Calculated properties

Q: What does r2SCAN give for a Si vacancy near the HfO2/Si(001) interface (3.1 Å into the Si from interface 1, the upper (001) face of Si against HfO2, at a site bonded to 4 Si) (remark: one site in one model; includes a wider rearrangement of the stack; the same calculation in HSE06 missed its lab check)?
A: The effective correlation energy U_eff at charge state -1 is -0.04 eV.

Task: estimate the r2SCAN result for interstitial O near the a-Al2O3/a-InGa3Zn2O8 interface (0.9 Å into the amorphous InGa3Zn2O8 from interface 2, bonded to 1 Al + 1 In + 1 O at charge +2, bonded to 1 Ga + 1 In + 1 Zn at charge -2) (remark: one site in one model; includes a wider rearrangement of the stack; the defect moves or rebonds away from this site; not converged with the cell's size; its depth differs with its charge; the same calculation in HSE06 missed its lab check).
Answer: effective correlation energy U_eff at charge state 0 0.81 eV and effective correlation energy U_eff at charge state -1 -0.25 eV

Q: What does HSE06 give for N-doped amorphous In-Ga-O (one N_O, In:Ga = 1:1) (mean over 3 sites with 2 In + 1 Ga around the replaced O) (remark: a learned potential made the glass; not checked against measurements, and a related check on crystals missed; a single hole may be bound too weakly)?
A: The effective correlation energy U_eff is 0.47 eV.

Task: estimate the r2SCAN result for (O2)_i in a-InGaO (In:Ga = 1:2) (at a site beside a void where it rests at charge 0 as a triplet O2 molecule, with O bonded to Ga at 2.26 Å, and O bonded to no metal) (remark: a learned potential made the glass; not checked against measurements, and a related check on crystals missed; one site in one model).
Answer: effective correlation energy U_eff 0.78 eV

Task: estimate the HISS result for (O2)_i in amorphous In–Ga–Zn–O (In:Ga:Zn = 5:1:6) (at a site beside a void where it rests at charge 0 as a triplet O2 molecule, with O bonded to Zn at 2.27 Å, and O bonded to no metal) (remark: a learned potential made the glass; not checked against measurements, and a related check on crystals missed; one site in one model).
Answer: effective correlation energy U_eff 0.12 eV

Q: What does HSE06 give for interstitial hydrogen near the interface of SiO2 with Si0.75Ge0.25(110) pseudomorphically strained to Si (8.5 Å into the Si0.75Ge0.25 from interface 2, bonded to 2 Si at charge +1, bonded to 1 Si at charge -1) (remark: one site in one model; this method missed its lab check)?
A: The effective correlation energy U_eff at charge state 0 is -0.48 eV.

Task: estimate the HISS result for a substitutional nitrogen impurity (N_O) in amorphous In-Ga-Zn-O of composition In:Ga:Zn = 2:1:2 (at an O site originally bonded to Zn at 1.93 Å, Zn at 1.93 Å, In at 2.16 Å, In at 2.22 Å) (remark: a learned potential made the glass; not checked against measurements, and a related check on crystals missed; a single hole may be bound too weakly; one site in one model).
Answer: effective correlation energy U_eff 0.11 eV

Task: estimate the HISS result for nitrogen incorporated in place of oxygen in the amorphous Ga2O3 network (at an O site originally bonded to Ga at 1.90 Å, Ga at 1.90 Å, Ga at 1.98 Å) (remark: a learned potential made the glass; not checked against measurements, and a related check on crystals missed; a single hole may be bound too weakly; one site in one model).
Answer: effective correlation energy U_eff 0.96 eV

Q: What does r2SCAN give for an O vacancy near the interface of HfO2/SiO2 on Si(001) (2.6 Å into the amorphous SiO2 from interface 3, the second interface of SiO2 with HfO2, at a site bonded to 1 Hf + 1 Si) (remark: one site in one model; the same calculation in HSE06 missed its lab check)?
A: The effective correlation energy U_eff at charge state +1 is 0.20 eV.

Q: What does r2SCAN give for a substitutional nitrogen impurity (N_O) in amorphous In-Ga-Zn-O of composition In:Ga:Zn = 1:2:1 (at an O site originally bonded to Ga at 1.84 Å, Ga at 1.93 Å, In at 2.10 Å, Zn at 2.30 Å) (remark: a learned potential made the glass; not checked against measurements, and a related check on crystals missed; a single hole may be bound too weakly; one site in one model)?
A: The effective correlation energy U_eff is -0.79 eV.

Q: What does DD-PBE0 give for interstitial oxygen in amorphous indium gallium zinc oxide (In:Ga:Zn = 1:3:2) (at a site where it rests at charge 0 as a peroxide ion, with O bonded to Ga at 1.87 Å, Zn at 2.13 Å, In at 2.46 Å, and O bonded to In at 2.18 Å, In at 2.26 Å) (remark: a learned potential made the glass; not checked against measurements, and a related check on crystals missed; a single hole may be bound too weakly; one site in one model)?
A: The effective correlation energy U_eff is -0.76 eV.

Task: estimate the HISS result for a peroxide O-O bond arising from self-trapping of holes (net charge +2) in amorphous In-Ga-Zn-O with [In]:[Ga]:[Zn] = 1:1:2 (on atoms within a few Å of an O site at the top of the valence band, originally bonded to Ga at 1.82 Å, Zn at 1.90 Å, Zn at 2.03 Å, Zn at 2.22 Å) (remark: a learned potential made the glass; not checked against measurements, and a related check on crystals missed; a single hole may be bound too weakly; one site in one model; includes a lasting rearrangement of the glass).
Answer: effective correlation energy U_eff -0.02 eV

Task: estimate the HSE06 result for an N vacancy near the interface of Si3N4 on the polar faces of Al0.25Ga0.75N (3.4 Å into the amorphous Si3N4 from interface 1, the metal face, (0001), of Al0.25Ga0.75N against Si3N4, at a site bonded to 3 Si) (remark: one site in one model; includes a wider rearrangement of the stack; this method missed its lab check).
Answer: effective correlation energy U_eff at charge state 0 0.07 eV

Task: estimate the HSE06 result for interstitial oxygen in amorphous indium gallium zinc oxide (In:Ga:Zn = 2:3:1) (at a site where it rests at charge 0 as a peroxide ion, with O bonded to In at 2.13 Å, In at 2.19 Å, and O bonded to Ga at 2.00 Å, Zn at 2.01 Å) (remark: a learned potential made the glass; not checked against measurements, and a related check on crystals missed; a single hole may be bound too weakly; one site in one model).
Answer: effective correlation energy U_eff -1.54 eV

Task: estimate the HSE06 (relaxed in HSE06) result for interstitial oxygen in amorphous indium gallium zinc oxide (In:Ga:Zn = 2:1:1) (at a site where it rests at charge 0 as a peroxide ion, with O bonded to In at 2.25 Å, In at 2.34 Å, and O bonded to In at 2.23 Å, In at 2.29 Å, In at 2.30 Å) (remark: a learned potential made the glass; not checked against measurements, and a related check on crystals missed; one site in one model; a lower form of another sort isn't counted).
Answer: effective correlation energy U_eff -0.79 eV

Task: estimate the r2SCAN result for the C-for-Si substitution in the near-interface region of SiO2 on polar-oriented 4H-SiC (6.4 Å into the 4H-SiC from interface 2, the C face, (000-1), of 4H-SiC against SiO2, at a site bonded to 4 C) (remark: one site in one model; the same calculation in HSE06 missed its lab check).
Answer: effective correlation energy U_eff at charge state 0 4.07 eV

Q: What does HISS give for Ga on Hf's site near the interface of amorphous HfO2 on amorphous InGaZn4O7 (6.1 Å into the amorphous HfO2 from interface 1, at a site bonded to 7 O) (remark: one site in one model; includes a wider rearrangement of the stack; the same calculation in HSE06 missed its lab check)?
A: The effective correlation energy U_eff at charge state 0 is -0.81 eV.

Task: estimate the r2SCAN result for N on O's site in amorphous In-Ga-Zn oxide (In:Ga:Zn = 5:1:3) (at an O site originally bonded to Zn at 2.06 Å, In at 2.09 Å, In at 2.12 Å, In at 2.46 Å) (remark: a learned potential made the glass; not checked against measurements, and a related check on crystals missed; a single hole may be bound too weakly; one site in one model).
Answer: effective correlation energy U_eff 0.53 eV

Q: What does HISS give for molecular O2 at an interstitial site in a-InGaZnO4 generated with a cooling rate of 3 K/ps (at a site beside a void where it rests at charge 0 as a triplet O2 molecule, with O bonded to no metal, and O bonded to no metal) (remark: a learned potential made the glass; not checked against measurements, and a related check on crystals missed; one site in one model)?
A: The effective correlation energy U_eff is 0.30 eV.

Task: estimate the HSE06 result for N-doped amorphous In-Zn-O (one N_O, In:Zn = 1:5) (at an O site originally bonded to Zn at 2.00 Å, Zn at 2.11 Å, In at 2.15 Å, In at 2.21 Å) (remark: a learned potential made the glass; not checked against measurements, and a related check on crystals missed; a single hole may be bound too weakly; one site in one model).
Answer: effective correlation energy U_eff -0.24 eV

Q: What does HSE06 give for interstitial O in amorphous In-Ga-Zn oxide (In:Ga:Zn = 10:1:1) (at a site where it rests at charge 0 as a peroxide ion, with O bonded to In at 2.12 Å, Ga at 2.15 Å, and O bonded to In at 2.17 Å, In at 2.18 Å) (remark: a learned potential made the glass; not checked against measurements, and a related check on crystals missed; a single hole may be bound too weakly; one site in one model; a lower form of another sort isn't counted)?
A: The effective correlation energy U_eff is -0.73 eV.

Task: estimate the DD-PBE0 result for an interstitial O2 molecule in amorphous In-Ga-Zn oxide (In:Ga:Zn = 1:3:6) (mean over sites beside voids) (remark: a learned potential made the glass; not checked against measurements, and a related check on crystals missed).
Answer: effective correlation energy U_eff 0.05 eV

Q: What does HSE06 give for oxygen interstitial defect in a-Ga-Zn-O, Ga/Zn = 1/5 (at a site where it rests at charge 0 as a peroxide ion, with O bonded to Zn at 2.01 Å, Zn at 2.05 Å, Zn at 2.08 Å, and O bonded to Zn at 2.00 Å, Zn at 2.14 Å) (remark: a learned potential made the glass; not checked against measurements, and a related check on crystals missed; a single hole may be bound too weakly; one site in one model; includes a lasting rearrangement of the glass; a lower form of another sort isn't counted)?
A: The effective correlation energy U_eff is -1.30 eV.

Q: What does HISS give for oxygen vacancy near the a-Al2O3/a-InGaZn4O7 interface (5.1 Å into the amorphous Al2O3 from interface 2, at a site bonded to 3 Al) (remark: one site in one model; a lower structure may be missing; the same calculation in HSE06 missed its lab check)?
A: The effective correlation energy U_eff at charge state +1 is -1.07 eV.